First-principles data

| Formula | Space group | Method | ΔE$_{f}$ [eV atom⁻¹] |
|---|---|---|---|
| As1 La6 Pt2 Se3 | No. 12 | r2SCAN+rVV10 | -1.81 |
| K2 Pu1 Sn1 Te4 | No. 10 | r2SCAN+rVV10 | -1.04 |
| Br6 In2 Mg1 Sn1 | No. 146 | r2SCAN+rVV10 | -0.99 |
| NaNiPaTe3 | P21/m | r2SCAN+rVV10 | -0.81 |
| Al1 Ca1 Pd2 | No. 166 | r2SCAN | -0.78 |
| Ag2 Ce1 S4 Tl2 | No. 12 | r2SCAN+rVV10 | -0.90 |
| Al1 Mg2 Ni3 | No. 194 | r2SCAN | -0.34 |
| Gd1 O8 Rb1 Te2 | No. 15 | r2SCAN | -1.84 |
| Ge1 O5 Pa1 Tl1 | No. 15 | r2SCAN | -2.51 |
| Au1 Cu1 La1 Mg1 | No. 216 | r2SCAN | -0.42 |
| TaPdZn2 | P4/mmm | r2SCAN | -0.26 |
| K3 Na1 O6 Pu2 | No. 15 | r2SCAN+U | -2.62 |
| Y4RuIr2 | R-3m | r2SCAN | -0.69 |
| Be1 Cl3 Rb1 | No. 36 | r2SCAN+rVV10 | -2.00 |
| Ba3Pt2O7 | Cc | r2SCAN | -1.85 |
| Ca2 Ga1 Mn1 Se5 | No. 36 | r2SCAN | -1.38 |